Simulation summary

Within PBE+rVV10L, the neutral point defect v_Cl in monoclinic KO₃Cl (40-atom supercell, referenced to the pure elements) (remark: doubtful: it includes the strain energy of another functional's geometry) is found to have a defect formation enthalpy ΔHf of 1.43 eV.
The neutral point defect v_O (next to 3 Mg and 1 Zn) in MgZnO₂ in R3m, no. 160 (28-atom supercell, referenced to the pure elements) was studied in optB88-vdW (remark: doubtful: it includes the strain energy of another functional's geometry), where its defect formation enthalpy ΔHf equals 5.80 eV.
The neutral point defect v_Cu in fcc Cu (27-atom supercell, referenced to the pure elements) was studied in LDA (remark: doubtful: it includes the strain energy of another functional's geometry), where its defect formation enthalpy ΔHf equals 1.42 eV. Measurements on Cu (Fm-3m) find a vacancy formation energy of 1.17 eV (formation entropy assumed 1.5k, dilatometry and X-ray diffraction).
Within optB88-vdW, the neutral point defect v_N in rock-salt ScN in Fm3̄m, no. 225 (supercell of 54 atoms, under scandium-rich conditions) (remark: doubtful: it includes the strain energy of another functional's geometry) is found to have a defect formation enthalpy ΔHf of -0.63 eV.
The neutral point defect Cuᵢ in Pb₃SSeTe in P3m1, no. 156 (24-atom supercell, referenced to the pure elements) was studied in r²SCAN, where its defect formation enthalpy ΔHf equals 1.34 eV.
The neutral point defect v_Al (next to 8 Al and 4 Ta) in TiWTa₄Al₁₈ in Cmmm, no. 65 (48-atom supercell, referenced to the pure elements) was studied in PBEsol, where its defect formation enthalpy ΔHf equals 2.44 eV.
Within PBE+D3(BJ), a neutral Al-on-In antisite (site 1 of 2) in InAlAs2 in Ima2 (32-atom cell, from the pure elements) (remark: doubtful: it includes the strain energy of another functional's geometry) is found to have a defect formation enthalpy ΔHf of -0.36 eV.
Within LDA, a neutral O interstitial in SnGeSi in P3m1 (24-atom cell, from the pure elements) (remark: doubtful: it includes the strain energy of another functional's geometry) is found to have a defect formation enthalpy ΔHf of -2.48 eV.
A neutral Sb-on-Te antisite (site 2 of 5) in BiSb3SeTe5 in Cm (30-atom cell, from the pure elements) was studied in PBE+D3 (remark: doubtful: it includes the strain energy of another functional's geometry), where its defect formation enthalpy ΔHf equals 0.62 eV.
Within PET-OMAD-S (machine-learned potential), the neutral point defect Al_Sc in ScCu₂AlO₄ in C2/m, no. 12 (32-atom supercell, referenced to the pure elements) is found to have a defect formation enthalpy ΔHf of 1.24 eV.
The neutral point defect Hᵢ in Pd in Fm3̄m, no. 225 (27-atom supercell, referenced to the pure elements) was studied in PBE, where its defect formation enthalpy ΔHf equals -0.12 eV.
The neutral point defect v_O (site 3 of 5) in coesite (SiO₂) (supercell of 24 atoms, under oxygen-rich conditions) was studied in r²SCAN, where its defect formation enthalpy ΔHf equals 6.48 eV.
Within r2SCAN+rVV10, the neutral point defect Se_Te (site 5 of 6) in WMo₃Se₂Te₆ in P3m1, no. 156 (36-atom supercell, referenced to the pure elements) is found to have a defect formation enthalpy ΔHf of -0.76 eV.
The neutral point defect Va_Se in MoVS₃Se in P3m1, no. 156 (24-atom supercell, referenced to the pure elements) was studied in PBE+D3(BJ), where its defect formation enthalpy ΔHf equals 2.77 eV.
The neutral point defect Si_Zr in reidite (ZrSiO₄) in I4₁/a, no. 88 (24-atom supercell, referenced to the pure elements) was studied in r²SCAN (remark: doubtful: it includes the strain energy of another functional's geometry), where its defect formation enthalpy ΔHf equals 6.94 eV.
Within rev-vdW-DF2, the neutral point defect v_W in NbWS₃Te in P3m1, no. 156 (+0.8% biaxial strain in the (0001) plane of the ordered structure, 24-atom supercell, referenced to the pure elements) is found to have a defect formation enthalpy ΔHf of 3.05 eV.
Within PBE, the neutral point defect Alᵢ in Zr₁₀Al₆O in P3̄1m, no. 162 (34-atom supercell, referenced to the pure elements) is found to have a defect formation enthalpy ΔHf of 1.35 eV.
Within MACE-MPA-0 (machine-learned potential), a neutral Si vacancy (site 2 of 2) in R8 Si in R-3 (32-atom cell, from the pure elements) is found to have a defect formation enthalpy ΔHf of 1.95 eV.
Within PBE+D3(BJ), the neutral point defect v_Hf in HfPtSSe₃ in Pm, no. 6 (24-atom supercell, referenced to the pure elements) is found to have a defect formation enthalpy ΔHf of 6.73 eV.
The neutral point defect v_Ga (site 3 of 5) in Ga₅Al₃As₈ in P3m1, no. 156 (48-atom supercell, referenced to the pure elements) was studied in SevenNet-l3i5 (machine-learned potential), where its defect formation enthalpy ΔHf equals 2.29 eV.
A neutral P vacancy (next to 4 Al) in BAl3P2As2 in P3m1 (32-atom cell, from the pure elements) was studied in r²SCAN, where its defect formation enthalpy ΔHf equals 4.41 eV.
The neutral point defect C_Pb (next to 2 C) in Pb₄C₃Ge in P4̄m2, no. 115 (32-atom supercell, referenced to the pure elements) was studied in PET-OMAD-S (machine-learned potential), where its defect formation enthalpy ΔHf equals -1.01 eV.
The neutral point defect v_In in ZnCdIn₄O₈ in F4̄3m, no. 216 (28-atom supercell, referenced to the pure elements) was studied in MACE-MPA-0 (machine-learned potential), where its defect formation enthalpy ΔHf equals 7.78 eV.
The neutral point defect Sᵢ in Pb₇S₂Te₅ in C2/m, no. 12 (42-atom supercell, referenced to the pure elements) was studied in r²SCAN (remark: doubtful: it includes the strain energy of another functional's geometry), where its defect formation enthalpy ΔHf equals 1.37 eV.
The neutral point defect v_Mo (site 1 of 4) in Mo₄S₅Te₃ in P3m1, no. 156 (36-atom supercell, referenced to the pure elements) was studied in r²SCAN (remark: doubtful: it includes the strain energy of another functional's geometry), where its defect formation enthalpy ΔHf equals 4.02 eV.
The neutral point defect Alᵢ in SrGaAl in P6̄m2, no. 187 (24-atom supercell, referenced to the pure elements) was studied in PBEsol, where its defect formation enthalpy ΔHf equals 0.90 eV.
The neutral point defect v_Ge (site 2 of 9) in SnGe₉ in Cm, no. 8 (supercell of 30 atoms, under tin-rich conditions) was studied in r²SCAN, where its defect formation enthalpy ΔHf equals 1.90 eV.
The neutral point defect v_Ti in TiWC in P3m1, no. 156 (27-atom supercell, referenced to the pure elements) was studied in PBE, where its defect formation enthalpy ΔHf equals 5.02 eV.
Within PBE, the neutral point defect Hᵢ in SiGe₇ in Cmm2, no. 35 (32-atom supercell at -1% equibiaxial strain parallel to (110), Si-rich growth conditions) (remark: doubtful: it includes the strain energy of another functional's geometry) is found to have a defect formation enthalpy ΔHf of 1.71 eV.
The neutral point defect Ti_Si (site 2 of 2) in TaTi₃Si₄ in Pmmm, no. 47 (32-atom supercell, referenced to the pure elements) was studied in PBE, where its defect formation enthalpy ΔHf equals 0.47 eV.
A neutral N vacancy in rock-salt ZrN in Fm-3m (54-atom cell, N-rich) was studied in PET-OMat-S (machine-learned potential), where its defect formation enthalpy ΔHf equals 3.28 eV.
Within PW91, a neutral Al-on-Cu antisite in RhCuAl4 in I422 (24-atom cell, from the pure elements) (remark: doubtful: it includes the strain energy of another functional's geometry) is found to have a defect formation enthalpy ΔHf of 0.45 eV.